DFT results

* In₃AuAs₂Te₂ [P4̄m2, No. 115], constrained to the AgIn₃As₂Te₂ lattice: PET-OMat-S (machine-learned potential) (remark: without LO-TO splitting) highest zone-center phonon frequency 194 cm⁻¹
* Ge₃N₂ [R3̄m, No. 166]: revTPSS density of states within about 0.2 eV of the Fermi level 0.240 states/eV per atom